Calculated properties

Task: estimate the PET-OMAD-S (machine-learned potential) result for a neutral Ta vacancy (V_{Ta}) (site 1 of 2) in monoclinic Ta₃RuSe₈ (tantalum ruthenium selenide) [#8] (24-atom supercell, elemental reference states) (remark: doubtful: it includes the strain energy of another functional's geometry).
Answer: defect formation enthalpy ΔHf 4.73 eV

Q: What does AM05 give for a neutral Ge vacancy in BaMg4Ge2Si [P4/mmm] (32-atom cell, from the pure elements) (remark: doubtful: it includes the strain energy of another functional's geometry)?
A: The defect formation enthalpy ΔHf is 1.81 eV.

Task: estimate the AM05 result for a neutral native In interstitial (Inᵢ) in trigonal TlHgInCl₆ (thallium mercury indium chloride) [#149] (27-atom supercell, elemental reference states) (remark: doubtful: it includes the strain energy of another functional's geometry).
Answer: defect formation enthalpy ΔHf 0.78 eV

Q: What does optB86b-vdW give for a neutral Ba vacancy (V_{Ba}) (site 1 of 2) in trigonal Ba₃ScNb₂O₉ (barium scandium niobium oxide) [#164] (30-atom supercell, elemental reference states) (remark: doubtful: it includes the strain energy of another functional's geometry)?
A: The defect formation enthalpy ΔHf is 4.16 eV.

Task: estimate the optB88-vdW result for a neutral Si vacancy (V_{Si}) in tetragonal Pd₅SnSi (palladium tin silicide) [#123] (28-atom supercell, elemental reference states) (remark: doubtful: it includes the strain energy of another functional's geometry).
Answer: defect formation enthalpy ΔHf 3.13 eV

Q: What does r²SCAN give for a neutral Ba vacancy (site 2 of 2) in Ba2NiP [R3m] (28-atom cell, from the pure elements)?
A: The defect formation enthalpy ΔHf is 1.83 eV.

Q: What does GGA-PBEsol give for a neutral Hf vacancy (site 1 of 3) in Hf5ZrC6 [P-3m1] (36-atom cell, from the pure elements)?
A: The defect formation enthalpy ΔHf is 9.93 eV.

Task: estimate the r2SCAN+SOC result for a neutral Zr vacancy (V_{Zr}) in trigonal intermetallic Zr₃PtCu₂Al₃ [#157] (27-atom supercell, elemental reference states).
Answer: defect formation enthalpy ΔHf 3.94 eV

Task: estimate the r²SCAN result for a neutral Ir vacancy (V_{Ir}) (site 2 of 3) in trigonal intermetallic Sc₃Ir₂Co [#164] (36-atom supercell, elemental reference states).
Answer: defect formation enthalpy ΔHf 2.47 eV

Task: estimate the DFT-LDA result for a neutral Sn vacancy (site 2 of 4) in Sn4S3Se2Te3 [P3m1] (36-atom cell, from the pure elements) (remark: doubtful: it includes the strain energy of another functional's geometry).
Answer: defect formation enthalpy ΔHf 1.07 eV

Task: estimate the HSE result for a neutral Sb vacancy (V_{Sb}) in orthorhombic Ga₄NP₂Sb [#25] (32-atom supercell, elemental reference states) (remark: doubtful: it includes the strain energy of another functional's geometry).
Answer: defect formation enthalpy ΔHf 0.25 eV

Task: estimate the HSE result for a neutral Pb antisite on the Te site (Pb_{Te}) (site 2 of 4) in monoclinic Pb₃Sn₃Se₂Te₄ [#8] (36-atom supercell, elemental reference states) (remark: doubtful: it includes the strain energy of another functional's geometry).
Answer: defect formation enthalpy ΔHf 2.19 eV

Task: estimate the PET-MAD-S 1.6 (machine-learned potential) result for a neutral Sc vacancy (V_{Sc}) in tetragonal intermetallic Sc₂HfRu₃ [#123] (24-atom supercell, elemental reference states).
Answer: defect formation enthalpy ΔHf 5.08 eV

Task: estimate the MACE-MPA-0 (machine-learned potential) result for a neutral C vacancy (V_{C}) in tetragonal TiHfCN [#123] (32-atom supercell, elemental reference states).
Answer: defect formation enthalpy ΔHf 1.51 eV

Task: estimate the r²SCAN result for a neutral K vacancy (V_{K}) in rhombohedral KCu₂BiCl₆ (potassium copper bismuth chloride) [#148] (40-atom supercell, elemental reference states).
Answer: defect formation enthalpy ΔHf 3.74 eV

Task: estimate the HSE result for a neutral W antisite on the Pt site (W_{Pt}) (site 4 of 5) in tetragonal intermetallic WRhPt₁₄ [#123] (32-atom supercell, elemental reference states) (remark: doubtful: it includes the strain energy of another functional's geometry).
Answer: defect formation enthalpy ΔHf -1.58 eV